Task: estimate the r2SCAN result for Rb₄CdZnSn₂ in C2/m, no. 12.
Answer: hole effective mass (harmonic mean over directions) 1.025 m0, modulus of rigidity (Hill average) 6.73 GPa, VRH-averaged elastic modulus E 17.40 GPa, VRH Poisson's ratio 0.293 and longitudinal sound speed in the polycrystalline material 2.438 km s⁻¹

Q: What does rev-vdW-DF2 give for BiNS₂F₆ in Cmmm, no. 65 (remark: doubtful: two programs disagree under rev-vdW-DF2)?
A: The hole effective mass (harmonic mean over directions) is 1.997 m0.

Q: What does r2SCAN+D3(BJ) give for AsS₃F in Pc, no. 7 (in the unit cell of PS₃F)?
A: The hole effective mass (harmonic mean over directions) is 0.605 m0.

Task: estimate the LDA result for Mg3CdF8 in Cmmm (-1.5% biaxial strain in the (100) plane) (remark: doubtful).
Answer: hole effective mass (harmonic mean over directions) 1.506 m0

Task: estimate the PBEsol result for CN in Pnnm, no. 58 (P = 8 GPa).
Answer: hole effective mass (harmonic mean over directions) 0.670 m0

Q: What does MVS give for CuP₂MoSe₆ in C2, no. 5?
A: The hole effective mass (harmonic mean over directions) is 0.968 m0 and the largest on-site spin moment is 2.411 Bohr magnetons.

Q: What does WC give for GaBN₂ in P3m1, no. 156 (biaxial ε∥ = +2%, (0001) plane)?
A: The hole effective mass (harmonic mean over directions) is 0.683 m0.

Task: estimate the HLE17 result for RbAlSbH in P6₃mc, no. 186.
Answer: hole effective mass (harmonic mean over directions) 0.300 m0

Task: estimate the PBEsol result for Cd2Hg2Zn4SeS7 in Pm (+1.5% shear strain between [010] and [001]).
Answer: hole effective mass (harmonic mean over directions) 0.251 m0, elastic strain energy 0.274 meV atom⁻¹ and shearing stress (τ) 0.256 GPa

Task: estimate the TASK result for Cs₂CuAuCl₂Br₄ in I4/mmm, no. 139 (uniaxial strain ε = -3% along [100]) (remark: doubtful).
Answer: hole effective mass (harmonic mean over directions) 0.410 m0

Task: estimate the HSE06 result for Na₂CdSnSSe₃ in Cm, no. 8 (remark: doubtful).
Answer: hole effective mass (harmonic mean over directions) 1.371 m0

Q: What does r2SCAN give for scheelite-type yttrium orthovanadate in I4₁/a, no. 88 (biaxial ε∥ = -1.2%, (100) plane) (remark: doubtful)?
A: The hole effective mass (harmonic mean over directions) is 2.107 m0.

Task: estimate the rVV10 result for C₄H₃N₃ in Pc, no. 7 (remark: doubtful).
Answer: hole effective mass (harmonic mean over directions) 5.254 m0

Task: estimate the r2SCAN+D3(BJ) result for C₁₈H₄Cl₄N₄S₄ in P1̄, no. 2.
Answer: hole effective mass (harmonic mean over directions) 1.108 m0

Q: What does PBEsol give for arsenic trioxide in P6₃mc, no. 186?
A: The hole effective mass (harmonic mean over directions) is 2.274 m0.

Q: What does PBEsol give for KLaSiSe₂S₂ in P2₁, no. 4 (remark: doubtful)?
A: The hole effective mass (harmonic mean over directions) is 1.111 m0.

Q: What does SCAN+rVV10 give for MgCd₂Zn₃Te₆ in Pmm2, no. 25?
A: The hole effective mass (harmonic mean over directions) is 0.267 m0.

Q: What does r2SCAN+D3(BJ) give for TeAsBr in C2/m, no. 12?
A: The hole effective mass (harmonic mean over directions) is 0.639 m0.

Q: What does PBEsol give for Rb₃CrO₈ in I4̄2m, no. 121 (remark: doubtful)?
A: The hole effective mass (harmonic mean over directions) is 7.881 m0.

Task: estimate the r2SCAN result for LiAs₃O₈ in C2/m, no. 12 (biaxial ε∥ = +1.5%, (001) plane) (remark: doubtful).
Answer: hole effective mass (harmonic mean over directions) 2.467 m0

Task: estimate the OFR2 result for Na₂InAlSe₄ in I4̄, no. 82.
Answer: hole effective mass (harmonic mean over directions) 0.618 m0

Q: What does LMBJ give for Na₂SeS in P6₃mc, no. 186 (remark: doubtful)?
A: The hole effective mass (harmonic mean over directions) is 1.421 m0.

Q: What does r2SCAN give for Hf2RuPdP2 in Ama2?
A: The hole effective mass (harmonic mean over directions) is 0.424 m0 and the energy per atom referenced to the I4̄2d atomic arrangement is 5.262 meV atom⁻¹.

Q: What does PBEsol+D3(BJ) give for Mg₂Cd₂SSe₃ in P3m1, no. 156?
A: The hole effective mass (harmonic mean over directions) is 0.379 m0.

Q: What does r2SCAN give for Ca₂SO in Pmma, no. 51 (remark: doubtful)?
A: The hole effective mass (harmonic mean over directions) is 0.452 m0.

Q: What does r2SCAN give for Cs₆TeSO₈F₂ in F4̄3m, no. 216 (biaxial ε∥ = +1.5%, (111) plane) (remark: doubtful)?
A: The hole effective mass (harmonic mean over directions) is 4.366 m0.

Task: estimate the LAK result for CaY₂ZrO₆ in R3, no. 146 (remark: doubtful).
Answer: hole effective mass (harmonic mean over directions) 2.846 m0

Q: What does r2SCAN give for Sc₂S₂Se in Immm, no. 71?
A: The hole effective mass (harmonic mean over directions) is 0.353 m0.

Q: What does PBEsol give for Zn₂LaBiO₆ in R3̄, no. 148 ([112̄0]–[11̄00] shear strain: +5.4%) (remark: doubtful)?
A: The hole effective mass (harmonic mean over directions) is 1.470 m0.

Q: What does optB88-vdW give for Pb2AlNbO6 in Fm-3m (+1.2% uniaxial strain along [110])?
A: The hole effective mass (harmonic mean over directions) is 0.429 m0.

Q: What does vdW-DF2 give for Si₃Ge₅O₁₆ in P1, no. 1?
A: The hole effective mass (harmonic mean over directions) is 3.886 m0.

Task: estimate the r2SCAN result for MgCdZnSe2S in P1 (P1 order with 56% unlike pairs).
Answer: hole effective mass (harmonic mean over directions) 0.425 m0 and energy per atom referenced to the C2 atomic arrangement -0.198 meV atom⁻¹